stibnite-type BiSbSe₃ was studied in optB86b-vdW, where its calculated band-gap energy equals 0.8 eV. NiMn₃O₈·4H₂O (P-1) was studied in HSE, where its calculated band-gap energy equals 2.3 eV. Within HSE, Na₁₄Cd₃Sb₄O₂₀ (P-1) is found to have a calculated band-gap energy of 3.2 eV. LiNbO3-type zinc metagermanate was studied in DD-r²SCANH with spin-orbit coupling, where its calculated band-gap energy equals 4.7 eV. Within DD-RSH-CAM with spin-orbit coupling, Zn₃Be₄O₇ (P2₁) is found to have a calculated band-gap energy of 7.0 eV. Hf₃SnB₈O₂₀ (P1) was studied in HSE, where its calculated band-gap energy equals 5.1 eV. SrMgSi₄O₁₀ (P4/ncc) was studied in HSE, where its calculated band-gap energy equals 6.3 eV. Ba₈Bi₄Sc₃GaO₂₄ (Pm-3m) was studied in r²SCAN, where its calculated band-gap energy equals 1.6 eV. Within HSE, Sc9Ti3N13 (R3) is found to have a calculated band-gap energy of 1.4 eV. CdMn₃Te₄ (P-43m) was studied in HSE, where its calculated band-gap energy equals 2.5 eV. Within HSE, Cd₃BeO₄ (Pmn2₁) is found to have a calculated band-gap energy of 1.8 eV. caesium hafnium iodide (Fm-3m) was studied in HSE, where its calculated band-gap energy equals 3.0 eV.